First-principles data

Compound, Space group, Theory, Result
CaCuIn3, "Pnma, No. 62", DFT (r2SCAN), worst-axis ρ0λ 61.9 ×10⁻¹⁶ Ω m²
MnIrPt6, "C2/m, No. 12", DFT (r2SCAN), worst-axis ρ0λ 17.0 ×10⁻¹⁶ Ω m²
Pd14PtIn, Amm2, DFT (r2SCAN), worst-axis ρ0λ 14.2 ×10⁻¹⁶ Ω m²; spin polarization of the current 17 %
Ta5Nb4V, "P4/mmm, No. 123", DFT (r2SCAN), worst-axis ρ0λ 14.9 ×10⁻¹⁶ Ω m²